With HSE06, we obtain for a C vacancy near the nitrided SiO2/4H-SiC interfaces on both polar faces (1.3 Å into the 4H-SiC from interface 1, the Si face, (0001), of 4H-SiC against nitrided SiO2, at a site bonded to 4 Si) (remark: one site in one model; shallow levels aren't counted; the defect moves or rebonds away from this site) a stable charge with the Fermi level at the VBM of 4H-SiC of 2 e and a stable charge with the Fermi level at the CBM of 4H-SiC of -2 e.